Computed values

## trigonal Al<sub>4</sub>In<sub>2</sub>Sb<sub>3</sub>As<sub>3</sub> (space group P3m1, trigonal)
DFT-r2SCAN results
volume: 27.8 Å³/atom

## tetragonal ordered HfAuIn<sub>0.5</sub>Ga<sub>0.5</sub> (space group P-4m2, tetragonal)
DFT-HSE06 results
volume: 21.2 Å³/atom

## trigonal Al<sub>2</sub>GaCu<sub>2</sub> (space group P-3m1, trigonal)
DFT (LDA) results
volume: 14.1 Å³/atom

## TaPb2CGe2 (space group I-4m2)
optB88-vdW results
volume: 23.6 Å³/atom